Computed values

- Sn₁₅ZrO₃₂ in Fmmm: r²SCANh calculated band gap with SOC 3.02 eV, theoretical density 6.87 g/cm³, signed distance to the hull of all other phases (positive above) 9 meV per atom
- Sn₇HfMg₁₆Ge₈P₃₂ in I4̄: r²SCANh calculated band gap with SOC 2.09 eV, theoretical density 3.29 g/cm³, signed distance to the hull of all other phases (positive above) 29 meV per atom